Computed values

- HfZrTaN3 (space group P-3m1): PET-OMat-S (machine-learned potential) (remark: without LO-TO splitting) highest zone-center phonon 535 cm-1
- GeSi4C4Sn (space group Imm2), under biaxial strain of +2% in the (001) plane: LDA (remark: doubtful) energy relative to the unstrained cell 9.252 meV/atom
- TiO2 (space group P3221), under biaxial strain of +1.6% in the (0001) plane, other dimensions fixed: GFN1-xTB (tight binding) lowest optical phonon at the zone centre (negative if imaginary) 69.76 cm⁻¹
- AuCu3Sn4 (space group P2/m), -1.5% strain applied along the [100] axis: PBEsol energy relative to the unstrained cell 2.113 meV/atom, uniaxial stress, positive in tension -2.259 GPa
- corundum-type Ti2O3 (space group R-3c): LDA (remark: doubtful) density of states within about 0.2 eV of the Fermi level 0.433 states/eV per atom
- NbVNi6 (space group C2/m), -1% strain applied along the [001] axis: vdW-DF-C09 density of states within about 0.2 eV of the Fermi level 0.535 states/eV per atom, energy relative to the unstrained cell 0.582 meV/atom, uniaxial stress, positive in tension -1.554 GPa
- SrCrSi2 (space group I4/mmm), at 4 GPa: LDA density of states within about 0.2 eV of the Fermi level 0.488 states/eV per atom
- TiSiO4 (space group P2), -1.6% strain applied along the [010] axis: PBEsol volume 15.7 Å³/atom